Computed values

orthorhombic FeGeOSe [Pca2₁]
functional: r2SCAN+rVV10
remark: not the ground state
unit-cell edge length a: 5.714 Å
b-axis length: 8.915 Å
unit cell dimension c: 5.735 Å
density ρ: 5.080 g/cm^3
avg. NN distance r_NN: 2.095 Å
average interlayer spacing: 8.915 Å

Ca3SiO [Pm-3m]
functional: DFT-r2SCAN
unit-cell edge length a: 4.696 Å

LuIn17As18 [R3m]
functional: DFT-HSE06
unit-cell edge length a: 12.97 Å
unit cell dimension c: 21.26 Å

RbBi2 [Fd-3m], In substituting for Bi, 1 in 16
functional: DFT-r2SCAN
unit-cell edge length a: 9.604 Å
average nearest-neighbor distance at the 6-coordinate dopant site: 3.376 Å